Simulation summary

α-AlF3 (11-20) surface, reaction Al* + pyridine(g) → Al(py)* (py = pyridine) at a top Al atom (originally bonded to 5 F), 1.39 nm^2 surface supercell; r2SCAN+rVV10 (remark: not checked against measurements); reaction energy of the ligand's uptake -2.10 eV
zinc selenide (F-43m, cubic), (110) APB, after in-plane rigid-body translation from the ideal structure, 3% compressive strain normal to the plane, including work against the constant stress, fault spacing 30 Å; TASK on r2SCAN geometries (remark: not checked against measurements); calculated bandgap narrowing 1.572 eV; valence-band offset relative to the perfect crystal (positive when the edge is higher) 0.739 eV; conduction band minimum relative to that of the pristine bulk -0.833 eV
interstitial O2 molecule in a-GaZnO with Ga:Zn = 5:1, at the edge of a void, settling at charge 0 as a triplet O2 molecule attached by a 2.46 Å O–Zn bond, the remaining O having zero metal coordination; DD-PBE0 (remark: a learned potential made the glass; not checked against measurements, and a related check on crystals missed; one site in one model); U_eff 0.08 eV
OH-terminated amorphous Al2O3 (7.2 OH nm⁻²), reaction O-H* + Hf(MeCp)2Me2 → O-Hf(MeCp)Me2* + MeCpH (Hf(MeCp)2Me2 = dimethylbis(methylcyclopentadienyl)hafnium), simulation cell cross-section 2.22 nm²; rev-vdW-DF2//r2SCAN+rVV10 (remark: r2SCAN+rVV10 missed its lab check on barriers; includes a surface proton's move; one patch of a glass that a learned potential made; the slab has a lower form); E_a from the adsorbed state 0.93 eV
isolated neutral Nb–Lu atom pair, state: lowest found, ratio: interaction energy / unscreened nuclear repulsion energy; scalar-relativistic r2SCAN (remark: not checked against measurements); screening function at an interatomic distance of 0.8 Å 0.0110; screening function at an interatomic distance of 0.9 Å 0.00745; screening function at an interatomic distance of 1 Å 0.00501; screening function at an interatomic distance of 1.1 Å 0.00338; screening function at an interatomic distance of 1.2 Å 0.00230; screening function at an interatomic distance of 1.3 Å 0.00156
gaseous SiH2Cl2, name: dichlorosilane (DCS); PBE0-D3(BJ)//ωB97X-D3(BJ) (remark: not checked against measurements); anion vertical detachment energy 2.59 eV
B4 zinc oxide, V_Zn–Cu_Zn center, charge 0, spin 3/2, about C1 symmetry, nucleus: O with 1 Cu at 1.94 Å and 3 Zn at 1.94 to 2.01 Å, 1.94 Å from the atom with the most spin; HSE06 (remark: sensitive to the k-mesh); a_iso(¹⁷O) -3.41 MHz; ¹⁷O axial hyperfine parameter b with A∥ = a + 2b 2.16 MHz; local spin population from Voronoi analysis 0.068 electrons; s-orbital spin population in the atom's PAW sphere 0.002 electrons; integrated p spin density inside the atomic PAW sphere 0.061 electrons
H/Al0.25Ga0.75N(0001), reaction Mg(C5H5)2(g) + H* → MgC5H5* + C5H6(g) (exchange with a surface group; the molecule's C atom bonds to the surface group's H atom, and the rest of the molecule stays on the surface) at a surface Ga atom, θ_H = 0.75 ML, cell area 1.04 nm²; rev-vdW-DF2//r2SCAN+rVV10 (remark: not checked against measurements; a higher saddle may lie on the way; a lower path may exist; crowded by its periodic images; one random arrangement of the alloy; other bonds change too); reaction barrier referenced to the starting point of the path 0.93 eV; saddle-point energy relative to the separated reactants -0.04 eV; activation energy of the reverse reaction starting from the adsorbed products 0.16 eV
OsScGe (P-62m, hexagonal), at the r2SCAN equilibrium geometry; PBEsol + Boltzmann transport with a constant mean free path (remark: the same calculation in r2SCAN missed its lab check; a component's sign depends on the scattering that is assumed; may not be converged; so anisotropic that a polycrystal's value can lie far from the mean; numerically unsure, as it hardly conducts in one direction); weak-field ordinary Hall coefficient at 295 K with the magnetic field along the a axis -4.42 ×10⁻¹⁰ m³/C; low-field ordinary Hall coefficient R_H at 295 K for B ∥ c 20.3 ×10⁻¹⁰ m³/C; ordinary Hall effect (OHE) coefficient averaged over orientations at 295 K (weak field, negative for electrons) 3.82 ×10⁻¹⁰ m³/C
h-boron nitride (P63/mmc, hexagonal), S_N; HSE06; nearest-neighbour S–B distance, charge state +1 1.79 Å; sulfur displacement from the lattice site in the +1 charge state 0.79 Å; nearest-neighbour S–B distance, charge state 0 1.83 Å; sulfur displacement from the lattice site in the 0 charge state 1.01 Å; nearest-neighbour S–B distance, charge state -1 1.87 Å; sulfur displacement from the lattice site in the -1 charge state 1.20 Å
gaseous RuCl(NH2)⁺, quartet, cation of: amidochlororuthenium; ωB97X-D3(BJ); distance between the ruthenium and chlorine atoms 2.129 Å; distance between the ruthenium and nitrogen atoms 1.829 Å; Cl-Ru-N bond angle 112 °
conversion of adsorbed SiH2SiH2 to 2 SiH2 adsorbates on the (210) surface of TiSi (Si-terminated, axis order b < c < a); harmonic transition-state theory on rev-vdW-DF2 (remark: this method missed its lab check on barriers; the saddle has no imaginary mode on a rigid slab); decadic logarithm of the forward rate coefficient in s⁻¹ at 200 °C 4.9; decadic logarithm of the forward rate coefficient in s⁻¹ at 300 °C 6.3; decadic logarithm of the forward rate coefficient in s⁻¹ at 400 °C 7.4; log10 of the reverse rate constant in s⁻¹ at 300 °C, per site at unit coverages 9.4
amorphous MoO3 with an OH density of 4.1 nm⁻², as a model of native Mo oxide, reaction O-H* + HfCl4 → O-HfCl3* + HCl at a full inhibitor layer of 3-hexyne (bound by hexyne + H* → C6H11*; 2.7 per nm²), simulation cell cross-section 1.46 nm²; HSE06-D3(BJ)//r2SCAN+rVV10 (remark: not checked against measurements; one patch of a glass that a learned potential made); reaction energy from the separated reactants to the separated products 0.55 eV
Ca2MgPt2 (Immm); r2SCAN (remark: not checked against measurements); (ρ₀λ)_a, constant mean free path 13.1 ×10⁻¹⁶ Ω m²; b-axis ρ₀λ figure of merit in the constant-mean-free-path approximation 12.8 ×10⁻¹⁶ Ω m²; ρλ along the c axis at constant λ 20.2 ×10⁻¹⁶ Ω m²; directionally averaged resistivity–mean free path product, constant-λ approximation 14.7 ×10⁻¹⁶ Ω m²
nitrogen incorporated in place of oxygen in an amorphous InGaZnO4 network quenched at 3 kelvin per picosecond, O site, defect-free cell: d(O–Zn) = 1.96 Å, d(O–Ga) = 2.02 Å, d(O–In) = 2.19, 2.26 Å; HSE06 (relaxed in HSE06) (remark: a learned potential made the glass; not checked against measurements, and a related check on crystals missed; one site in one model); U_eff -0.43 eV
rhombohedral LaAlO3 (R-3c), vacancy of La next to a vacancy of O, in its lowest form at each charge; HSE06 (remark: rough, as the host's stress is far from linear; the supercell may bias an open shell's anisotropy; not checked against measurements); rate of change of formation energy with (001) in-plane biaxial tensile strain at charge 0 41 meV/%; strain derivative of the defect formation energy for uniaxial stress along [100] (tensile strain positive), charge state 0, minimum over defect orientations -11 meV/%; dE_f/dε for uniaxial stress ∥ [100] (ε > 0 in tension, q = 0, max. over orientations) 47 meV/%
amorphous In-Ga-Zn-O (In:Ga:Zn = 1:1:2), O atom (bonded to 1 In, 1 Ga and 2 Zn at 1.95 to 2.16 Å), quenched structure 2, no defects; HSE06 on r2SCAN geometries (remark: such values missed their lab check; a learned potential made the glass); ¹⁷O quadrupole coupling constant (C_Q) -2.52 MHz
HZO (Pc, monoclinic), C_O, polar orthorhombic phase, Hf and Zr in alternate (001) planes, charge +3, spin 1/2, on the O site with 2 Hf and 2 Zr at a mean 2.19 Å, about C1 symmetry, nucleus: Hf with 6 O at 2.03 to 2.29 Å and 1 C at 2.26 Å, 2.26 Å from the atom with the most spin; HSE06 (remark: the isotropic part lacks core polarization); ¹⁷⁷Hf principal hyperfine coupling constant (smallest in magnitude) 29.5 MHz; ¹⁷⁷Hf A-tensor eigenvalue of intermediate magnitude 32.1 MHz; ¹⁷⁷Hf HFC principal value A_ii (greatest in magnitude) 63.0 MHz
H3PO4-assisted water attack on the H-rich nitride or polysilazane model cluster SiH2(NH2)-NHSiH3 in the aqueous phase with rupture of the Si–N bond, explicit solvation by 3 further H2O, 1 mol dm⁻³ etchant, associative mechanism as an alternative to the lowest route found; ωB97M-V/C-PCM//B3LYP-D4 (remark: this method missed its lab check; rough, as a constrained structure stands in for a saddle; ωB97M-V's Si-N barriers are far below those from measured etch rates); ΔG‡(25 °C, largest rise from reactants or any earlier minimum) 25.8 kJ/mol
α-gallium nitride, Fe_Ga, charge -1, spin 2, about Cs symmetry, nucleus: Ga with 4 N at 1.90 to 1.97 Å, 3.18 Å from the atom with the most spin; r2SCAN on HSE06 geometries; nuclear quadrupole coupling constant (NQCC) of gallium-69 -12.1 MHz; local spin population from Voronoi analysis 0.006 electrons
MoSe2 (bottom)/MoSe2 (middle)/WSe2 (top) in AbA CaC AbA registry, stacking listed bottom to top, anions in uppercase, layers strained to a common in-plane lattice constant; LDA (remark: not checked against measurements); valence band edge E_v relative to the vacuum above the top surface -5.205 eV; vacuum-aligned CBM (top-side vacuum reference) -4.237 eV
β-Si3N4(0001) with 6.0 NH2 and 6.0 NH per nm², surface N atom (bonded to H and Si, and to Si of the adsorbate; donating an H bond to N; level with the adsorbate-free surface's top heavy atom) beside the adsorbed product of the step N-H* + SiMe3Cl → N-SiMe2Cl* + CH4, coverage 0.67 per nm²; HSE06 ΔSCF on r2SCAN+rVV10 geometries (remark: its lab check passed, but had no case like this; the product may have lower forms); E_B(N 1s) (adsorbate-free surface E_vac = 0, calibrated to one experimental line) 401.24 eV; N 1s BE shift from the substrate signal 0.80 eV
SiMe4 adsorbed on α-cristobalite SiO2(101) with 4.9 Si-CH3 per nm², non-dissociative adsorption, θ = 0.61 nm⁻²; rev-vdW-DF2//r2SCAN+rVV10 (remark: not checked against measurements); electronic adsorption energy ΔE_ads, exothermic negative -0.28 eV
InGaZnO4 (R3m) containing 3.1×10²¹ cm⁻³ of Sn_In defects (25% of In sites), layered Ga/Zn ordering, periodically repeated neutral impurities, r2SCAN lattice of the pure host crystal, spin-orbit coupling not included; LAK on r2SCAN geometries (remark: not checked against measurements; the Fermi level is uncertain); Fermi energy measured from the bottom of the conduction band 1.955 eV
4H-silicon carbide (P63mc, hexagonal), F_C–B_C center, 4H polytype, charge 0, on the C site with 4 Si at 1.89 Å, atom: Si with 2 C at 1.88 Å and 1 B at 1.97 Å, 2.0 Å from the defect; r2SCAN; ground-state q_Bader(Si) 1.88 e; Bader charge difference Δq of Si (defective minus pristine crystal) -0.85 e
bare Cu(111), trichloro(cyclopentadienyl)hafnium adsorbed on a full inhibitor layer of aniline (bound by aniline → C6H6N* + ½ H2; 5.4 per nm²), 1.48 nm² cell; r2SCAN+rVV10 (remark: not checked against measurements); ΔE_ads for the molecularly adsorbed state (negative = stable) -0.47 eV
clean Si(100)-p(2×2) with buckled dimers, Mo atom (in ClMoO2; bonded to 2 O and Cl, and to Si of the surface) of the adsorbed product of the step MoO2Cl2 → MoO2Cl* + Cl*, surface coverage 0.85 nm⁻²; r2SCAN ΔSCF on r2SCAN+rVV10 geometries (remark: not checked against measurements; the product may have lower forms; about the mean of a spin-split line; less sure for a transition metal in a compound); Mo 3d5/2 initial-state CLS (vs. Mo bonded to 2 O and 2 Cl in gas-phase MoO2Cl2) -1.45 eV
gas-phase dissociative electron attachment e⁻ + 1,3,5-C6H3F3 → C6H2F3⁻ (SMILES Fc1[c]c(F)cc(F)c1) + H, parent molecule: 1,3,5-trifluorobenzene; r2SCAN-D4//ωB97X-D3(BJ) (remark: not checked against measurements); thermochemical threshold E_th(0 K) 2.44 eV
diamond-cubic germanium, O_i, at the measured lattice, charge 0, C1 but nearly C2 symmetry, local vibrational mode: the 2nd highest of 2; RPBE; harmonic frequency calculated in the 64-atom host supercell with one k-point 420 cm⁻¹
hydroxylated monoclinic ZrO2 (-111) surface with a bridging OH density of 4.5 nm⁻², reaction [C4H10O3P]H* + HfCl4 → [C4H10O3P]HfCl3* + HCl at a full inhibitor layer of butylphosphonic acid (bound by BuPO3H2 + OH* → PC4H10O3* + H2O; 4.5 per nm²), less one molecule per cell,, lateral cell area 1.33 nm², under 10 Pa of gas; transition-state theory on rev-vdW-DF2//r2SCAN+rVV10 (remark: not checked against measurements; an unconfirmed saddle; the reference layer relaxed to a lower form; with estimated vibrations); Arrhenius activation energy at 250 °C, relative to the adsorbed state 0.46 eV; log10 k_fwd (k_fwd in s⁻¹, adsorbed reactant) at 250 °C 7.8; log10 of the reactive uptake coefficient at 250 °C -5.8
gas-phase reaction TiFCl3 → TiCl3 + F; a collision-limit estimate on ωB97M(2)//PBE0-D3(BJ) (remark: not checked against measurements); log10 k_∞ (s⁻¹), upper bound, 200 °C -41.4; log10 k_∞ (s⁻¹), upper bound, 300 °C -31.2; log10 k_∞ (s⁻¹), upper bound, 400 °C -24.1
amorphous In-Ga-Zn-O (In:Ga:Zn = 5:1:3), O atom (bonded to 2 In and 2 Zn; to 1 In and 2 Zn without the defect; 2.61 Å from the defect) at an O vacancy holding one H (charge +1; as H on metal; the missing O was bonded to 3 In and 1 Zn; nearest metals Zn at 1.6 Å, In at 2.1 Å, In at 2.6 Å, Zn at 3.0 Å and In at 3.0 Å); r2SCAN (remark: not checked against measurements; a learned potential made the glass; without the cell's charged background, about 0.2 eV higher per unit of positive charge; with the core hole its sign may differ); initial-state O 1s core-level binding energy shift relative to the O average in the defect-free film -0.18 eV; initial-state O 1s core-level binding energy shift relative to the same atom in the defect-free structure 0.17 eV